DFT results

At the rVV10 level, the (010) surface of SiGe [Pmm2] (5.9 Å film, hydrogen-capped) shows a conduction band minimum below the vacuum level of 3.31 eV.
At the HSEsol level, a thin (0001)-oriented layer of MgSnO$_{3}$ (with a thickness of about 10 Å) shows a conduction band minimum below the vacuum level of 2.91 eV.